Calculated properties

crystal	space group	case	method	remark	result
tellurantimony (antimony tritelluride)	-	Ru at an interstitial site (Ruᵢ)	r2SCAN+rVV10	-	Bader charge of the Ru atom (defect charge +1) 0.00 e; Bader charge of the Ru atom (defect charge -2) -0.38 e
orthorhombic GeAsSe	Pnna	Ru at an interstitial site (Ruᵢ)	r2SCAN+rVV10	-	Bader charge of the Ru atom (defect charge +2) 0.03 e; Bader charge of the Ru atom (defect charge +1) -0.02 e; Bader charge of the Ru atom (defect charge 0) -0.10 e; Bader charge of the Ru atom (defect charge -1) -0.12 e; Bader charge of the Ru atom (defect charge -3) -0.24 e
cubic perovskite strontium titanium oxide	-	substitutional Ru on the Ti site (Ru_{Ti})	r2SCAN meta-GGA	-	Bader charge of the Ru atom (defect charge -2) 1.42 e
rhombohedral germanium monotelluride	-	Ru at an interstitial site (Ruᵢ)	r2SCAN+rVV10	this charge state isn't settled	Bader charge of the Ru atom (defect charge +2) -0.12 e; Bader charge of the Ru atom (defect charge 0) -0.26 e
zinc-blende AlAs	F-43m	Ru on Al's site	r2SCAN meta-GGA	this charge state isn't settled	Bader charge of the Ru atom (defect charge -1) 0.12 e
rhombohedral ordered PbZr₀.₅Ti₀.₅O₃	R3m	substitutional Ru on the Ti site (Ru_{Ti})	r2SCAN meta-GGA	-	Bader charge of the Ru atom (defect charge -2) 1.28 e
zinc-blende GeSi	F-43m	interstitial Ru	r2SCAN meta-GGA	-	Bader charge of the Ru atom (defect charge +1) -0.36 e; Bader charge of the Ru atom (defect charge 0) -0.37 e
cubic boron monoarsenide	-	substitutional Ru on the B site (Ru_{B})	r2SCAN meta-GGA	-	Bader charge of the Ru atom (defect charge +1) -0.07 e; Bader charge of the Ru atom (defect charge 0) -0.14 e; Bader charge of the Ru atom (defect charge -1) -0.21 e
zinc-blende InP	F-43m	Ru on In's site	r2SCAN+rVV10	this charge state isn't settled	Bader charge of the Ru atom (defect charge -1) 0.13 e
As2Se3	C2/m	interstitial Ru	r2SCAN+rVV10	the guest may have taken a host atom's site	Bader charge of the Ru atom (defect charge +3) 0.52 e